First-principles data

With RPBE//PBE0-D3(BJ), we obtain for the gas-phase reaction CH2NH → HCN + H2 (remark: the same calculation in ωB97M-V missed its lab check on main-group barriers) an activation enthalpy at 298 K (one step) of 366.7 kJ/mol.
With ωB97M(2)//PBE0-D3(BJ), we obtain for the gas-phase reaction InMe2(tBu) → InHMe2 + Me2C=CH2 (remark: not checked against measurements) an activation enthalpy at 298 K (one step) of 155.6 kJ/mol.
With ωB97M-V//PBE0-D3(BJ), we obtain for the gas-phase reaction Cd(OEt)2 → Cd(OH)(OEt) + C2H4 (remark: not checked against measurements) an activation enthalpy at 298 K (one step) of 243.9 kJ/mol, a Gibbs energy of activation at 298 K and 1 bar (one step) of 240 kJ/mol, a Gibbs energy of activation at 500 K and 1 bar (one step) of 238 kJ/mol and a Gibbs energy of activation at 700 K and 1 bar (one step) of 236 kJ/mol.
Calculations on the gas-phase reaction Si(CH3)3(OCH3) + Si(O)(OSiH3)3 → Si(CH2)(CH3)2(OCH3) + Si(OH)(OSiH3)3 (second reactant: a molecular model of a non-bridging oxygen, which is an Si-O radical; surface modeled: silica) with ωB97M-V//ωB97X-D3(BJ) (remark: not checked against measurements) yield an activation enthalpy at 298 K (from separated reactants, doublet path) of -25.3 kJ/mol.
Calculations on the gas-phase reaction Hf(N(CH3)2)3Cp + Si(OH)(NH2)3 → Hf(OSi(NH2)3)(N(CH3)2)3 + CpH (second reactant: a molecular model of a silanol on nitride; surface modeled: silicon nitride) with r2SCAN-D4//ωB97X-D3(BJ) (remark: not checked against measurements; another of the model's groups binds in the highest saddle, which may lie too low) yield an activation enthalpy at 298 K (from separated reactants, singlet path) of 3.5 kJ/mol.
With PBE0-D3(BJ), we obtain for the gas-phase reaction AlMe2(NEtMe) → AlHMe2 + MeN=CHMe (remark: not checked against measurements; the saddle lies below the separated products) an activation enthalpy at 298 K (one step) of 138.2 kJ/mol and an activation entropy at 298 K and 1 bar (one step) of -14 J/(mol K).
With ωB97M-V//PBE0-D3(BJ) in PySCF, we obtain for the gas-phase reaction AlH(CH3)Cl → Al(CH3) + HCl (remark: this method missed its lab check on main-group barriers) an activation enthalpy at 298 K (one step) of 298.1 kJ/mol.
Calculations on the gas-phase ligand exchange PtCl2(CO)2 + AlI3 → PtClI(CO)2 + AlClI2 with PBE0-D3(BJ)//ωB97X-D3(BJ) (remark: not checked against measurements; the saddle lies below the separated products) yield an activation enthalpy at 298 K (from separated reactants, singlet path) of -70.5 kJ/mol.
With PBE0-D3(BJ)//ωB97X-D3(BJ), we obtain for the gas-phase reaction HfCl4 + Si(OH)2(OSiH3)2 → Hf(OSi(OH)(OSiH3)2)Cl3 + HCl (second reactant: a molecular model of a geminal silanol; surface modeled: silica) (remark: not checked against measurements; the saddle lies below the separated products; another of the model's groups binds in the highest saddle, which may lie too low) an activation enthalpy at 298 K (from separated reactants, singlet path) of -26.1 kJ/mol.
Calculations on the gas-phase reaction Al(CH3)ClF → AlF + CH3Cl with RPBE//PBE0-D3(BJ) (remark: the same calculation in ωB97M-V missed its lab check on main-group barriers; a bond opens before this saddle, over an unknown barrier) yield an activation enthalpy at 298 K (one step) of 382.9 kJ/mol.
With PBE0-D3(BJ)//ωB97X-D3(BJ), we obtain for the gas-phase reaction MoOF4 + Si(OH)2(OSiH3)2 → Mo(OSi(OH)(OSiH3)2)(OH)F4 (second reactant: a molecular model of a geminal silanol; surface modeled: silica) (remark: not checked against measurements) an activation enthalpy at 298 K (from separated reactants, singlet path) of 78.4 kJ/mol.
With ωB97M(2)//PBE0-D3(BJ), we obtain for the gas-phase reaction Ti(NEtMe)4 + HF → TiF(NEtMe)3 + HNEtMe (remark: not checked against measurements; the reactants first form a complex; the barrier from the reactants' complex may be much higher) an activation enthalpy at 298 K (one step, from separated reactants) of -40.9 kJ/mol.
Calculations on the gas-phase oxidative addition RhCp + H2O → RhHCp(OH) with PBE0-D3(BJ)//ωB97X-D3(BJ) (remark: the same calculation in ωB97M-V missed its lab check on activation energies) yield an activation enthalpy at 298 K (from separated reactants, triplet path) of 37.9 kJ/mol.
With CCSD(T)//ωB97X-D3(BJ), we obtain for the gas-phase ligand exchange Ga(CH3)3 + SiH2I2 → Ga(CH3)2I + SiH2ICH3 (remark: not checked against measurements; its basis overbinds saddles with such heavy atoms, so the barrier is probably too low) an activation enthalpy at 298 K (from separated reactants, singlet path) of 87.6 kJ/mol.
Calculations on the gas-phase reaction Al(CH3)2Cp → Al(cyclo[CCHCHCHCH])(CH3) + CH4 with r2SCAN+rVV10//PBE0-D3(BJ) (remark: the same calculation in ωB97M-V missed its lab check on main-group barriers) yield an activation enthalpy at 298 K (one step) of 257.3 kJ/mol.
With r2SCAN-D4//PBE0-D3(BJ), we obtain for the gas-phase reaction SiMe(NMe2)3 → SiHMe(NMe2)2 + MeN=CH2 (remark: not checked against measurements) an activation enthalpy at 298 K (one step) of 312.9 kJ/mol.
With ωB97M-V//ωB97X-D3(BJ), we obtain for the addition channel of the gas-phase MoO2F2 + SiH4 reaction leading to Mo(SiH3O)(OH)F2 (remark: not checked against measurements) an activation enthalpy at 298 K (from separated reactants, singlet path) of 172.5 kJ/mol.
Calculations on the gas-phase protolysis IrCp(CO)2 + HCOOH → Ir(HCOO)(CO)2 + CpH with PW6B95-D3(BJ)//ωB97X-D3(BJ) (remark: the same calculation in ωB97M-V missed its lab check on activation energies; part of the path wasn't followed, so the barrier may be higher) yield an activation enthalpy at 298 K (from separated reactants, singlet path) of 97.6 kJ/mol.
With PBE0-D3(BJ), we obtain for the gas-phase reaction Co(dmap)3 + H2O → Co(OH)(dmap)2 + Hdmap (dmap: 1-dimethylamino-2-propoxo) (remark: not checked against measurements; a ground state's spin is unsure; the barrier from the reactants' complex may be much higher) an activation enthalpy at 298 K (one step, from separated reactants) of 11.7 kJ/mol and an activation entropy at 298 K and 1 bar (one step, from separated reactants) of -154 J/(mol K).
Calculations on the gas-phase reaction Ta(NtBu)(OtBu)3 → Ta(NtBu)(OH)(OtBu)2 + Me2C=CH2 with PBE0-D3(BJ) (remark: not checked against measurements) yield an activation enthalpy at 298 K (one step) of 231.0 kJ/mol and an activation entropy at 298 K and 1 bar (one step) of 26 J/(mol K).
Calculations on the gas-phase reaction P(OiPr)3 → P(OH)(OiPr)2 + propene with CCSD(T)//PBE0-D3(BJ) (remark: not checked against measurements) yield an activation enthalpy at 298 K (one step) of 244.1 kJ/mol.
Calculations on the gas-phase reaction Ir(acac)3 → Ir(acac)2(CH3) + CH3C(O)CHCO (acac: acetylacetonate) with RPBE//PBE0-D3(BJ) (remark: the same calculation in ωB97M-V missed its lab check on main-group barriers; a bond opens before this saddle, over an unknown barrier) yield an activation enthalpy at 298 K (one step) of 329.5 kJ/mol.
Calculations on the gas-phase protolysis Pt(MeCp)(CH3)3 + N2H4 → Pt(NH2NH)(CH3)3 + MeCpH (MeCpH: 1-methylcyclopentadiene) with r2SCAN-D4//ωB97X-D3(BJ) (remark: the same calculation in ωB97M-V missed its lab check on activation energies; the saddle lies below the separated products) yield an activation enthalpy at 298 K (from separated reactants, singlet path) of 72.5 kJ/mol.
Calculations on the gas-phase reaction Zn(NHMe)2 → ZnH(NHMe) + HN=CH2 with r2SCAN-D4//PBE0-D3(BJ) (remark: not checked against measurements) yield an activation enthalpy at 298 K (one step) of 163.0 kJ/mol.